Q: What does r2SCAN+rVV10 give for K2PbCl4F2 [C2/m]?
A: The average volume per atom is 24 Å3/atom.

Task: estimate the r²SCAN result for monoclinic thallium zinc phosphate [P2_1].
Answer: average volume per atom 15 Å3/atom